Computed values

Formula, Case, Method, Remark, Energy of formation for net charge 0 with the electron chemical potential at the VBM [eV]
rhombohedral MoS2, "point defect Ce_Mo, dopant-favourable growth limit, (Δμ_Ce, Δμ_Mo) = (-6.04, -2.77) eV with respect to the elements", r2SCAN+rVV10 with HSE06 band edges, not converged with the cell's size; a lower state may be missing; not checked against measurements, 4.40